Task: estimate the ωB97X-D3(BJ) result for an intermediate formed when MoO2I2 undergoes gas-phase ligand exchange with BH3 to yield MoH(O)2I and BH2I (singlet, whose only reacting bonds are the old Mo-I and the new Mo-H, off the path).
Answer: Mo–I distance (bond broken in the reaction) 2.62 Å, Mayer bond index of the Mo-I bond that the reaction cleaves 1.15, B–H distance (bond broken in the reaction) 4.35 Å, Mayer bond index of the B-H bond that the reaction cleaves 0.00, d(Mo–H) for the bond formed by the reaction 1.66 Å and Mayer bond order for the molybdenum–hydrogen bond established in the course of the reaction 0.88

Q: What does ωB97X-D3(BJ) give for the gas-phase ligand exchange MoO2Br2 + AlI3 → MoO2BrI + AlBrI2?
A: The Mo-I bond length in the first product (bond formed by the reaction) is 2.57 Å, the MBO(Mo–I) for the new bond in the first product is 1.13, the charge on Mo in the first product from Hirshfeld population analysis is 0.79 e, the distance between the newly bonded Al and Br atoms in the second product is 2.23 Å, the Al-Br Mayer BO (bond formed, product 2) is 1.26 and the Hirshfeld partial charge q(Al) in the second product is 0.38 e.

Task: estimate the PBE0-D3(BJ) result for gaseous MoI2.
Answer: central-atom-to-ligand Mo-I distance 2.604 Å, intrinsic atomic orbital charge on the central Mo 0.65 e and q(Mo) of the central atom from Bader analysis 0.90 e

Task: estimate the ωB97X-D3(BJ) result for an intermediate formed when MoI4 undergoes gas-phase ligand exchange with Al(CH3)2Cl to yield MoClI3 and Al(CH3)2I (triplet, both the breaking and the forming bonds present).
Answer: Mo–I distance (bond broken in the reaction) 2.64 Å, Mayer bond index of the Mo-I bond that the reaction cleaves 0.93, Al–Cl distance (bond broken in the reaction) 2.24 Å, Mayer bond index of the Al-Cl bond that the reaction cleaves 0.69, d(Mo–Cl) for the bond formed by the reaction 2.55 Å and Mayer bond order for the molybdenum–chlorine bond established in the course of the reaction 0.55

Task: estimate the ωB97X-D3(BJ) result for gas-phase ligand exchange between MoO2F2 and AlI3 to form MoO2FI and AlFI2.
Answer: Mo-I bond length in the first product (bond formed by the reaction) 2.58 Å, MBO(Mo–I) for the new bond in the first product 1.11, charge on Mo in the first product from Hirshfeld population analysis 0.92 e, distance between the newly bonded Al and F atoms in the second product 1.64 Å, Al-F Mayer BO (bond formed, product 2) 1.14 and Hirshfeld partial charge q(Al) in the second product 0.50 e

Q: What does ωB97X-D3(BJ) give for the gas-phase formation of MoCl4I and HCl from MoCl5 and HI by protonolysis?
A: The Mo-I bond length in the first product (bond formed by the reaction) is 2.54 Å, the MBO(Mo–I) for the new bond in the first product is 1.31, the charge on Mo in the first product from Hirshfeld population analysis is 0.59 e, the distance between the newly bonded H and Cl atoms in the second product is 1.28 Å and the H-Cl Mayer BO (bond formed, product 2) is 0.99.

Q: What does ωB97X-D3(BJ) give for an intermediate local minimum on the PES of the gas-phase insertion MoO2I2 + SiF2 → MoO2(SiF2I)I (total spin 0, having both the existing and the new bonds)?
A: The Mo–I distance (bond broken in the reaction) is 2.91 Å, the Mayer bond index of the Mo-I bond that the reaction cleaves is 0.57, the d(Mo–Si) for the bond formed by the reaction is 2.49 Å, the Mayer bond order for the molybdenum–silicon bond established in the course of the reaction is 0.87, the d(Si–I) for the bond formed by the reaction is 2.48 Å and the Mayer bond order for the silicon–iodine bond established in the course of the reaction is 0.92.

Q: What does ωB97X-D3(BJ) give for the TS for the abstraction MoI4 + SiH3 → MoI3 + SiH3I in the gas phase (quartet path)?
A: The bond-breaking Mo···I distance is 2.64 Å, the bond order (Mayer) of the Mo–I bond undergoing cleavage is 0.83, the r(Si–I) for the bond being formed is 2.67 Å and the Mayer bond order of the developing silicon–iodine bond is 0.65.

Q: What does ωB97X-D3(BJ) give for the reactant complex (RC) for the abstraction MoO2I2(g) + CH3(g) → MoO2I(g) + CH3I(g) (total electron spin 1/2)?
A: The Mo–I distance (bond broken in the reaction) is 2.57 Å, the Mayer bond index of the Mo-I bond that the reaction cleaves is 1.13, the d(C–I) for the bond formed by the reaction is 3.87 Å and the Mayer bond order for the carbon–iodine bond established in the course of the reaction is 0.00.

Task: estimate the ωB97X-D3(BJ) result for the transition state for conversion of MoO2I2 and HCOOH into MoO2(HCOO)I and HI by homogeneous vapor-phase protonolysis (singlet-state reaction).
Answer: bond-breaking Mo···I distance 3.03 Å, bond order (Mayer) of the Mo–I bond undergoing cleavage 0.47, bond-breaking H···O distance 1.76 Å, bond order (Mayer) of the H–O bond undergoing cleavage 0.09, r(Mo–O) for the bond being formed 1.97 Å and Mayer bond order of the developing molybdenum–oxygen bond 0.60

Task: estimate the ωB97X-D3(BJ) result for gas-phase ligand exchange between MoO2I2 and SiH2Cl2 to form MoO2ClI and SiH2ClI.
Answer: bond length r(Mo–I) (reactant 1, reacting bond) 2.57 Å, Mayer's bond order for the reacting molybdenum-iodine bond in the first-listed reactant 1.12, atomic charge of Mo in the first reactant from Hirshfeld population analysis 0.75 e, length of the reacting Si–Cl bond in the second reactant 2.04 Å, Mayer bond order of the reacting Si-Cl bond in the second reactant 1.18 and Hirshfeld partial charge on the Si atom of the second reactant 0.35 e

Q: What does ωB97X-D3(BJ) give for gaseous MoI⁻ (septet, anion of: molybdenum monoiodide)?
A: The r(Mo-I) is 2.790 Å.

Task: estimate the ωB97X-D3(BJ) result for the reactant complex of the gas-phase insertion MoO2I2 + SiF2 → MoO2(SiF2I)I (singlet).
Answer: Mo–I distance (bond broken in the reaction) 2.55 Å, Mayer bond index of the Mo-I bond that the reaction cleaves 1.24, d(Mo–Si) for the bond formed by the reaction 3.14 Å, Mayer bond order for the molybdenum–silicon bond established in the course of the reaction 0.13, d(Si–I) for the bond formed by the reaction 4.27 Å and Mayer bond order for the silicon–iodine bond established in the course of the reaction 0.00

Task: estimate the ωB97X-D3(BJ) result for the transition state for conversion of MoO2I2 and N2H4 into MoO2(NH2NH)I and HI by homogeneous vapor-phase protonolysis (reaction step 1 of 2 on the singlet potential energy surface).
Answer: Mo–I distance (bond broken in the reaction) 4.12 Å, Mayer bond index of the Mo-I bond that the reaction cleaves 0.06, H–N distance (bond broken in the reaction) 1.07 Å, Mayer bond index of the H-N bond that the reaction cleaves 0.78, d(Mo–N) for the bond formed by the reaction 2.11 Å and Mayer bond order for the molybdenum–nitrogen bond established in the course of the reaction 1.09

Q: What does ωB97X-D3(BJ) give for the gas-phase formation of MoF4I and HF from MoF5 and HI by protonolysis?
A: The Mo-I bond length in the first product (bond formed by the reaction) is 2.54 Å, the MBO(Mo–I) for the new bond in the first product is 1.31, the charge on Mo in the first product from Hirshfeld population analysis is 0.90 e, the distance between the newly bonded H and F atoms in the second product is 0.93 Å and the H-F Mayer BO (bond formed, product 2) is 0.97.

Task: estimate the ωB97X-D3(BJ) result for the MoO2(CH3)I···Al(CH3)2I product complex formed by gas-phase ligand exchange between MoO2I2 and Al(CH3)3 (spin multiplicity 1).
Answer: Mo–I distance (bond broken in the reaction) 2.80 Å, Mayer bond index of the Mo-I bond that the reaction cleaves 0.83, Al–C distance (bond broken in the reaction) 4.45 Å, Mayer bond index of the Al-C bond that the reaction cleaves 0.00, d(Mo–C) for the bond formed by the reaction 2.11 Å and Mayer bond order for the molybdenum–carbon bond established in the course of the reaction 1.11